DFT results

Task: estimate the r²SCAN result for ScRh₆P₄ (P6̄).
Answer: density 8.48 g/cm³, energy above competing phases 46 meV/atom, cohesive energy 5.52 eV/atom and states at Fermi level 0.39 per eV per atom

Q: What does r²SCAN give for Be₂PN₃ (Cmc2₁)?
A: The density is 3.22 g/cm³, the energy above competing phases is -166 meV/atom and the cohesive energy is 5.38 eV/atom.